First-principles data

Q: What does r2SCAN+rVV10 give for orthorhombic GeS₂ (germanium(IV) sulfide) in Pmc2₁, #26?
A: The computed band gap is 1.70 eV.
In the lab, GeS2 (amorphous, glass) shows an optical gap of 3.2 eV (approximate).

Task: estimate the r²SCAN result for orthorhombic LaMg₂NbN₄ in Pmn2₁, #31.
Answer: computed band gap 2.84 eV

Task: estimate the HSE06 result for trigonal InSiAsO₆ in P312, #149.
Answer: computed band gap 4.71 eV

Q: What does DD-r2SCANH with spin-orbit coupling give for rhombohedral ordered Ga₀.₅Al₀.₅BO₃ in R3̄, #148?
A: The computed band gap is 8.94 eV.

Task: estimate the r2SCANh result for monoclinic Ba₃Nb₅O₁₄N in Cm, #8.
Answer: computed band gap 1.63 eV

Q: What does evGW0 give for 2H-molybdenum ditelluride?
A: The computed band gap is 1.08 eV.
In the lab, it shows a band gap of 1.0 eV (2H).

Task: estimate the r2SCAN+rVV10 result for orthorhombic Sr₇LaSi₁₆ in Cmmm, #65.
Answer: computed band gap 0.00 eV

Q: What does HSE06 give for Sr2Bi2O5 in Pnma?
A: The computed band gap is 3.20 eV.

Task: estimate the r²SCAN result for monoclinic Pd₅Au₇ in C2/m, #12.
Answer: computed band gap 0.00 eV

Task: estimate the r²SCAN result for tetragonal BaLa₂MnTeS₄ in I4/mcm, #140.
Answer: computed band gap 1.34 eV

Q: What does HSE06 give for DyInO3 in R-3 (remark: 4f levels left out)?
A: The computed band gap is 4.51 eV.

Task: estimate the r2SCAN+rVV10 result for monoclinic CuTeSeI in P2₁/c, #14.
Answer: computed band gap 0.78 eV

Task: estimate the HSE06 result for cubic CsTlBr₃ in Fm3̄m, #225.
Answer: computed band gap 0.68 eV

Q: What does HSE06 give for tetragonal Ag₂MgSiSe₄ in I4̄2m, #121?
A: The computed band gap is 1.83 eV.

Task: estimate the DD-r2SCANH with spin-orbit coupling result for orthorhombic K₂Se₃ (potassium triselenide) in Aea2, #41.
Answer: computed band gap 2.03 eV

Task: estimate the HSE06 result for tetragonal ZnAl₂SnP₄ in I4̄2m, #121.
Answer: computed band gap 2.01 eV